(001)-oriented orthorhombic Ag1 Pd8 Zn2 surface in Immm, 11.9 Å thick film by r²SCAN+SOC => surface energy γ 1.63 J m⁻²
monoclinic N6 Sc5 Zr1 in C2/m by rMS-RPBEl => DOS within ~0.4 eV of EF 0.121 states/eV per atom
(100)-oriented tetragonal Mg1 Na2 Se4 Sn1 surface in I-4, 10.3 Å thick film by HSE06 => theoretical lowest direct bandgap 2.727 eV
trigonal Hf2 Se8 Ti1 Zr1 in P3m1, neutral selenium vacancy (V_Se) (site 4 of 8), 36-atom supercell, elemental reference states by PET-OMat-S+D3(BJ) (machine-learned potential) => defect formation enthalpy ΔHf 3.37 eV
trigonal Au1 Sn2 Zr6 in P31m, neutral antisite tin on the zirconium sublattice (Sn_Zr) (4-fold site), simulation box of 27 atoms by r2SCAN => average outward breathing displacement of the defect's nearest neighbours 0.070 Å, maximum host-atom displacement 0.112 Å
tetragonal Cl4 Cs1 H2 Rb1 in I422 by PBEsol => V/N 27.6 Å³ per atom
SrAgCu, (11-20) film, about 11 Å thick, with Cd for the outermost Ag by BLYP (remark: doubtful) => DOS within ~0.2 eV of EF 0.484 states/eV per atom
rhombohedral Hf3 N8 Ti1 Zr4 in R-3m, selenium-for-nitrogen substitution (Se_N) (next to 3 Hf and 3 Zr), substituted fraction x = 1/16 by r2SCAN => DOS within ~0.4 eV of EF 0.342 states/eV per atom
monoclinic O1 Ti5 in C2/c by PBEsol => DOS within ~0.4 eV of EF 0.863 states/eV per atom
(110)-oriented tetragonal Au1 Ga1 Zn2 surface in P4/mmm, 4.9 Å thick film by HSE12 (remark: doubtful: it includes the strain energy of another functional's geometry) => surface energy γ 0.46 J m⁻²
cubic Co1 Mn2 Sn1 in F-43m, iron-for-tin substitution (Fe_Sn), 12.5% Fe-doped by rev-vdW-DF2 (remark: doubtful) => DOS within ~0.4 eV of EF 0.893 states/eV per atom, spin polarisation in the vicinity of the Fermi level 41.07 %, M_tot per cell 28.24 μB, maximum site-projected spin moment 3.282 μB
monoclinic Al2 As2 In1 N1 in Cm, sulfur-for-nitrogen substitution (S_N), substituted fraction x = 1/6 by r2SCAN => lattice parameter along the a axis 12.79 Å, cell length b 3.835 Å, lattice constant c 5.345 Å, average distance from the dopant site to its 4 nearest neighbors 2.505 Å, ΔV/V (per-atom volumes) 3.576 %
(100)-oriented tetragonal C4 Ta1 Zr4 surface in I4/m, 10.9 Å thick film by r2SCAN => electron work function 3.22 eV
trigonal Ta3 Ti1 V8 in P3m1, neutral tantalum vacancy (Vac_Ta) (next to 1 Ta, 3 Ti and 12 V), simulation box of 36 atoms by vdW-DF3-opt2 => DOS within ~0.4 eV of EF 1.238 states/eV per atom
(110)-oriented orthorhombic Co2 Ge1 Ni2 Si3 surface in Fmm2, 8.8 Å thick film by HISS (remark: doubtful) => electron work function 4.77 eV
Cr2 Ti1, (10-10) slab, approximately 8 Å thick, with Mo on the outermost Cr sites by HSE06 => DOS within ~0.2 eV of EF 0.667 states/eV per atom
SrPt2ZnGe, (100) film, about 9 Å thick (on the ordered crystal's own axes), with Ir for the outermost Pt by HSE12s => electron work function 3.76 eV
Ti4CN3 in P2/c, (110) surface, 7.6 Å film by r2SCAN => average nearest-neighbor distance 1.983 Å, separation of the film's two opposite outermost atomic planes 6.615 Å, smallest interatomic separation 1.885 Å
trigonal Ba3 Fe2 O9 Ti1 in P-3m1 by PBEsol => lattice parameter along the a axis 5.599 Å, lattice constant c 13.62 Å
(010)-oriented monoclinic Ag4 Se4 Si1 surface in Cm, 8.8 Å thick film by r²SCAN+D3(BJ) => ionization potential (IP) 5.66 eV
orthorhombic Al1 In3 Mo2 Sc1 in Fmm2 by r2SCAN => V/N 19.1 Å³ per atom
triclinic Ga10 In3 P15 Zn2 in P1, dopants close together by r2SCAN => lattice parameter along the a axis 8.706 Å, cell length b 8.792 Å, lattice constant c 10.34 Å, minimum Zn–Zn separation 3.825 Å
CaGeO3 perovskite in Pnma, gallium-for-germanium substitution (Ga_Ge), substituted fraction x = 1/8 by PBEsol => substitutional energy 1.35 eV
tetragonal Ir1 Rh2 Ta3 in P4/mmm, neutral tantalum vacancy (V_Ta) (next to 8 Rh and 4 Ta), simulation box of 24 atoms by PBEsol => DOS within ~0.4 eV of EF 0.723 states/eV per atom
Pd7Au in Fm-3m, Co substituting for Pd (next to 2 Au and 10 Pd), 14.3% Co by PBEsol+DMFT => highest long-lived on-site d-electron moment in the paramagnetic (PM) phase 1.940 μB, max. instantaneous d moment 2.015 μB
(10-10)-oriented hexagonal Os2 U1 surface in P6_3/mmc, 9.3 Å thick film by optPBE-vdW => DOS within ~0.2 eV of EF 2.119 states/eV per atom
MgSc5Ni6 in Immm by HSE06 => V/N 15.4 Å³ per atom
CsKZn2As2 in P-3m1, neutral Zn vacancy, 24-atom cell, from the pure elements by BLYP+D3(BJ) (remark: doubtful: it includes the strain energy of another functional's geometry) => defect formation enthalpy ΔHf 1.58 eV
monoclinic S1 Se4 Sn5 in C2/m by r2SCAN => lattice parameter along the a axis 14.01 Å, cell length b 4.230 Å, lattice constant c 10.36 Å, density 5.852 g/cc, average nearest-neighbor distance 2.962 Å, lattice parameter β (conventional cell) 119.5 °
Nb2PtPd9 in P4/mmm, neutral Nb vacancy, 24-atom cell by r2SCAN => average outward breathing displacement of the defect's nearest neighbours -0.006 Å, maximum host-atom displacement 0.221 Å
MgCd5ZnTe7 in R3m, Se substituting for Te (site 5 of 7), 1 in 21 by GLLB-SC => theoretical largest energy gap near the Fermi level 1.430 eV, theoretical energy gap between occupied and unoccupied states 1.430 eV
tolovkite (IrSbS), phosphorus-for-sulfur substitution (P_S), substituted fraction x = 1/8 by HSE06 => theoretical largest energy gap near the Fermi level 1.851 eV, theoretical energy gap between occupied and unoccupied states 0.000 eV